hydroxylated monoclinic ZrO2(-111), with 4.5 bridging OH per nm², reaction O-Zr(NMe2)3* + O3 → O-Zr(NMe2)2(NMeCH2-OOOH)* (oxidant's insertion; following O-H* + Zr(NMe2)4 → O-Zr(NMe2)3* + HNMe2; the grafted Zr is bonded to two O of the surface), 1.33 nm² cell; RPBE//r²SCAN+rVV10 (remark: not checked against measurements; an electron probably moves on adsorption; the surface has already gained unpaired spins); energy of adsorption before reaction, with negative values for bound states: -0.62 eV
Si2Cl6 adsorbed on the (10-12) facet of TaSi2 with Si as the terminating layer; rev-vdW-DF2 (remark: this method missed its lab check on binding energies); harmonic Gibbs free energy of adsorption at 10 Pa and 200 °C: 0.79 eV; harmonic Gibbs free energy of adsorption at 10 Pa and 300 °C: 1.05 eV; harmonic Gibbs free energy of adsorption at 10 Pa and 400 °C: 1.31 eV
Si(001) 2x1 (rest of the surface covered with Cl), reaction Si3H8(g) → SiH(SiH3)2* + H* (dissociative adsorption) at the two atoms of one dimer (bare Si and bare Si), 2.36 nm² cell; r²SCAN+rVV10; Si-Si distance at the transition state (a bond that the reaction forms): 2.97 Å; saddle-point distance R(H···Si) of the bond formed in the reaction: 1.60 Å; TS bond length of the scissile Si-H bond: 1.76 Å
free-standing Hf0.5Zr0.5O2 slab (parent phase: polar orthorhombic Pca21, orientation: (001), cation layers: 4), polar axis c, Hf and Zr in alternate planes, with 2 H2O taken up on each face and 1 × (H⁺ taken off on the positive face and H⁺ added on the negative face) per 26 Å² cell; r²SCAN on r²SCAN+rVV10 geometries (remark: not checked against measurements; rough, as the bare film leaves this phase); E_ads(H2O) per cell vs. the bare slab (negative = favourable): -5.746 eV
Si2Cl6 on hydroxylated hexagonal La2O3(0001) at 10.0 OH nm⁻², coverage 0.83 per nm², reacted: split into Si2Cl5 (on O) and Cl (on La), 1 Si-Cl bond opened; r²SCAN+rVV10 (remark: not checked against measurements; one of several forms of this termination; the surface is metastable, as it has a lower form; other products may be lower); E_ads for reactive adsorption from the gas phase (negative if exothermic): -3.23 eV
bare Co(0001), reaction Hf(NMe2)4 → Hf(NMe2)3* + NMe2* (Hf(NMe2)4 = tetrakis(dimethylamido)hafnium) at a full inhibitor layer of aniline (bound by aniline → C6H6N* + ½ H2; 2.0 per nm²), less one molecule per cell,, 1.47 nm² cell; r²SCAN+rVV10 (remark: not checked against measurements); reaction energy with the products still adsorbed, referenced to the separated reactants: -1.99 eV
amorphous Si3N4 (NH2: 4.3 nm⁻², NH: 4.3 nm⁻²), surface N atom (bonded to H and 2 Si; 3.5 Å below the adsorbate-free surface's top heavy atom) beside reacted MoF6 (split into F5Mo (on N) and F (on Si)), coverage 0.86 per nm²; r²SCAN ΔSCF on r²SCAN+rVV10 geometries (remark: its lab check passed, but had no case like this; one small patch, and a learned potential made the glass; the surface is metastable, as it has a lower form; other products may be lower); N 1s core ionization energy (relative to the vacuum level of the surface with no adsorbate, calibrated using one experimental peak): 401.89 eV; N 1s CLS relative to the substrate component: 0.87 eV; initial-state N 1s chemical shift referenced to the substrate signal: 0.69 eV; N 1s XPS shift due to final-state effects, measured from the substrate's own peak: 0.18 eV
amorphous InGaZnO4 with a low mass density of 4.75 g cm⁻³, In atom (bonded to 6 O; 2.72 Å from the defect) at interstitial H (charge +1; as a hydroxyl; nearest metals Ga at 2.3 Å, Ga at 2.6 Å, In at 2.7 Å, Ga at 2.9 Å and Ga at 3.1 Å); HSE06 on r²SCAN geometries (remark: such values missed their lab check, which had only other elements; a learned potential made the glass; includes a lasting rearrangement of the glass); C_Q (e²qQ/h) of ¹¹⁵In: -67 MHz
clean TiN(100) surface, reaction MoO2Cl2 → MoO2Cl* + Cl* at a full inhibitor layer of CF3COOH (bound by CF3COOH → C2O2F3* + ½ H2; 5.6 per nm²), 1.78 nm² cell; r²SCAN+rVV10 (remark: its electronic state is in doubt); reacting Mo···Cl separation at the transition state: 3.65 Å; reacting Cl···Ti separation at the transition state: 2.38 Å
reaction Al(CH3CH(CH2)CH3)2* → Al(CH3CH(CH2)CH3)* + CH3CH(CH2)CH3* on Al-terminated Al3Ti(110); rev-vdW-DF2 (remark: this method puts whole depositions too far uphill); energy change of the surface reaction, each species adsorbed on its own: -0.01 eV
the gas-phase reaction Co(MeCp)2 + H2 → Co(MeCp)H + MeCpH; transition-state theory on ωB97M(2)//PBE0-D3(BJ) (remark: not checked against measurements; the saddle lies below the separated products; far from the other functionals; a ground state's spin is unsure; the products need a change of spin; oxidative addition wasn't searched); log10 of the rate per molecule in s⁻¹ at a co-reactant partial pressure of 100 Pa and 200 °C: -21.2; log10 of the rate per molecule in s⁻¹ at a co-reactant partial pressure of 100 Pa and 300 °C: -15.6; log10 of the rate per molecule in s⁻¹ at a co-reactant partial pressure of 100 Pa and 400 °C: -11.7
aqueous NH3, singlet; B3LYP-D4/C-PCM with no outer waters; highest vibrational wavenumber in the harmonic approximation: 3576 cm-1